DFT results

Within r²SCAN, CuBe₂AlB₂ (space group P4̄m2, No. 115) is found to have a line resistivity at 8 nm linewidth and 300 K (square cross-section, r2SCAN) of 17.6 uOhm cm.
La₂Ni₂Br (space group Ama2, No. 40) was studied in r²SCAN, where its line resistivity at 8 nm linewidth and 300 K (square cross-section, r2SCAN) equals 97.2 uOhm cm.
LiSrGa₃ (space group R3̄m, No. 166) was studied in r²SCAN, where its line resistivity at 8 nm linewidth and 300 K (square cross-section, r2SCAN) equals 52.7 uOhm cm.
Within r²SCAN, CaZn₂Al₂ (space group I4/mmm, No. 139) is found to have a line resistivity at 8 nm linewidth and 300 K (square cross-section, r2SCAN) of 20.7 uOhm cm.
Th₂InH₄ (space group I4/mcm, No. 140) was studied in r²SCAN, where its line resistivity at 8 nm linewidth and 300 K (square cross-section, r2SCAN) equals 34.0 uOhm cm.
Within r²SCAN, AlB2-type TiB2 (space group P6/mmm) is found to have a line resistivity at 8 nm linewidth and 300 K (square cross-section, r2SCAN) of 30.1 uOhm cm.
KTi2CO2 (space group P-3m1) was studied in r²SCAN, where its line resistivity at 8 nm linewidth and 300 K (square cross-section, r2SCAN) equals 32.8 uOhm cm.
Within r²SCAN, BaPd₅ (space group P6/mmm, No. 191) is found to have a line resistivity at 8 nm linewidth and 300 K (square cross-section, r2SCAN) of 28.6 uOhm cm.
LaPdH3 (space group Pm-3m) was studied in r²SCAN, where its line resistivity at 8 nm linewidth and 300 K (square cross-section, r2SCAN) equals 87.4 uOhm cm.
Within r²SCAN, Ni₅Be₂H₂ (space group I4/mmm, No. 139) is found to have a line resistivity at 8 nm linewidth and 300 K (square cross-section, r2SCAN) of 14.4 uOhm cm.
Within r²SCAN, NiBeAs (space group F4̄3m, No. 216) is found to have a line resistivity at 8 nm linewidth and 300 K (square cross-section, r2SCAN) of 27.2 uOhm cm.
Within r²SCAN, C15 YRh₂ is found to have a line resistivity at 8 nm linewidth and 300 K (square cross-section, r2SCAN) of 44.9 uOhm cm.
RhTh₂N₂ (space group I4/mmm, No. 139) was studied in r²SCAN, where its line resistivity at 8 nm linewidth and 300 K (square cross-section, r2SCAN) equals 20.6 uOhm cm.
Sc₂O (space group I4₁/amd, No. 141) was studied in r²SCAN, where its line resistivity at 8 nm linewidth and 300 K (square cross-section, r2SCAN) equals 56.2 uOhm cm.
ThCoBN (space group P4/nmm) was studied in r²SCAN, where its line resistivity at 8 nm linewidth and 300 K (square cross-section, r2SCAN) equals 23.3 uOhm cm.
Zr₂PTe₂ (space group P3̄m1, No. 164) was studied in r²SCAN, where its line resistivity at 8 nm linewidth and 300 K (square cross-section, r2SCAN) equals 50.5 uOhm cm.
LiIr (space group P6̄m2, No. 187) was studied in r²SCAN, where its line resistivity at 8 nm linewidth and 300 K (square cross-section, r2SCAN) equals 10.2 uOhm cm.
Within r²SCAN, C15 LaPt2 (space group Fd-3m) is found to have a line resistivity at 8 nm linewidth and 300 K (square cross-section, r2SCAN) of 50.5 uOhm cm.
Within r²SCAN, L12 LaTl₃ is found to have a line resistivity at 8 nm linewidth and 300 K (square cross-section, r2SCAN) of 38.8 uOhm cm.
RbPt₄Ge₃ (space group P4/mmm, No. 123) was studied in r²SCAN, where its line resistivity at 8 nm linewidth and 300 K (square cross-section, r2SCAN) equals 40.1 uOhm cm.
Within r²SCAN, Li₂PtH (space group R3̄m, No. 166) is found to have a line resistivity at 8 nm linewidth and 300 K (square cross-section, r2SCAN) of 11.6 uOhm cm.
BaIr₂BP (space group P4/nmm, No. 129) was studied in r²SCAN, where its line resistivity at 8 nm linewidth and 300 K (square cross-section, r2SCAN) equals 60.0 uOhm cm.
RbNa₂ (space group P4/nmm, No. 129) was studied in r²SCAN, where its line resistivity at 8 nm linewidth and 300 K (square cross-section, r2SCAN) equals 39.3 uOhm cm.
Within r²SCAN, ThAsS (space group P4/nmm, No. 129) is found to have a line resistivity at 8 nm linewidth and 300 K (square cross-section, r2SCAN) of 40.5 uOhm cm.
MgPt2Be (space group P4/mmm) was studied in r²SCAN, where its line resistivity at 8 nm linewidth and 300 K (square cross-section, r2SCAN) equals 13.9 uOhm cm.
Within r²SCAN, Th₂SiAs (space group P4/mmm, No. 123) is found to have a line resistivity at 8 nm linewidth and 300 K (square cross-section, r2SCAN) of 31.6 uOhm cm.
Within r²SCAN, CaHo3Ni4B16 (space group I4mm) is found to have a line resistivity at 8 nm linewidth and 300 K (square cross-section, r2SCAN) of 73.0 uOhm cm.
Sc₂H₂S (space group P3̄m1, No. 164) was studied in r²SCAN, where its line resistivity at 8 nm linewidth and 300 K (square cross-section, r2SCAN) equals 32.6 uOhm cm.
Within r²SCAN, YAuAl₃ (space group I4mm, No. 107) is found to have a line resistivity at 8 nm linewidth and 300 K (square cross-section, r2SCAN) of 44.2 uOhm cm.
Within r²SCAN, cubic Laves phase lanthanum dialuminide (space group Fd3̄m, No. 227) is found to have a line resistivity at 8 nm linewidth and 300 K (square cross-section, r2SCAN) of 73.0 uOhm cm.
ScCuSi (space group P-62m) was studied in r²SCAN, where its line resistivity at 8 nm linewidth and 300 K (square cross-section, r2SCAN) equals 36.6 uOhm cm.
Li₂IrSi (space group F4̄3m, No. 216) was studied in r²SCAN, where its line resistivity at 8 nm linewidth and 300 K (square cross-section, r2SCAN) equals 20.1 uOhm cm.